compound & space group & case & method & remark & magnetization M [μ_B/atom] \\
\hline
MgCuPI & R3m & - & PBE+D3(BJ) & - & 0.07 \\
Ca$_2$FeO$_3$Cl & - & sheet, -1% biaxial strain in its plane & r²SCAN & - & 0.67 \\
SrFe$_2$PbO$_6$ & P4/mmm & - & TPSS & - & 0.69 \\
NaNi2P2O8 & P21/c & - & r²SCAN & - & 0.23 \\
CoNi$_3$Cu$_2$Sn$_2$ & Pm & +1.6% biaxial strain in the (010) plane & PBEsol & - & 0.06 \\
Ru$_3$Ir$_2$Co & P$\bar{3}$m1 & -1.5% uniaxial strain along [0001] & PBE & - & 0.20 \\
YFeGa & Pnma & - & PBE & - & 0.00 \\
Mn$_6$RuPtN$_2$ & P4/mmm & +1.5% biaxial strain in the (001) plane, other dimensions held & PBE & doubtful & 1.18 \\
Mn$_2$HgF$_6$ & P4$_2$/mnm & - & PBE+U & - & 0.00 \\
Cs$_3$CoF$_6$ & Fm$\bar{3}$m & - & r²SCAN & not the ground state & 0.40 \\
IrCo$_5$ & Amm2 & - & PBEsol & - & 1.36 \\
Rh2Co3Cu3Al8 & Pmm2 & +1.12% shear strain between [100] and [010] & PBEsol & - & 0.04 \\
MnTaC$_2$ & Amm2 & on the lattice of MnVC2 & PBEsol & - & 0.11 \\
Sr$_2$MnFeO$_6$ & P4/mmm & - & PBEsol & - & 0.66 \\
VPd3 & Fmmm & - & LDA & - & 0.00 \\
MnTe & Fm$\bar{3}$m & - & r²SCAN & not the ground state & 2.50 \\